First-principles data

Ziman's formula (on r2SCAN's electron-phonon coupling, with PBEsol's spin-orbit correction) predicts that Hf2B3 (space group Cmcm) has a rise of the phonon-limited resistivity with temperature at 300 K of 0.455 % per K.

Ziman's formula (on r2SCAN's electron-phonon coupling, with PBEsol's spin-orbit correction) gives CSb3Zr5 (space group P63/mcm) a rise of the phonon-limited resistivity with temperature at 300 K of 0.377 % per K.

Ziman's formula (on r2SCAN's electron-phonon coupling, with PBEsol's spin-orbit correction) gives Os2Ti3Zn (space group P4/mmm) a rise of the phonon-limited resistivity with temperature at 300 K of 0.389 % per K.

Ziman's formula (on r2SCAN's electron-phonon coupling, with PBEsol's spin-orbit correction) predicts that FeB-type hafnium monosilicide has a rise of the phonon-limited resistivity with temperature at 300 K of 0.390 % per K.

Ziman's formula (on r2SCAN's electron-phonon coupling, with PBEsol's spin-orbit correction) predicts that Hf2SbZr (space group Cmcm) has a rise of the phonon-limited resistivity with temperature at 300 K of 0.348 % per K.

Ziman's formula (on r2SCAN's electron-phonon coupling, with PBEsol's spin-orbit correction) predicts that rock-salt HfC (space group Fm-3m) (spin-orbit: if heavy) has a rise of the phonon-limited resistivity with temperature at 300 K of 0.508 % per K.

Ziman's formula (on r2SCAN's electron-phonon coupling, with PBEsol's spin-orbit correction) predicts that GeHf3N (space group Cmcm) has a rise of the phonon-limited resistivity with temperature at 300 K of 0.383 % per K.

Ziman's formula (on r2SCAN's electron-phonon coupling, with PBEsol's spin-orbit correction) predicts that Hf3O (space group R-3c) has a rise of the phonon-limited resistivity with temperature at 300 K of 0.365 % per K.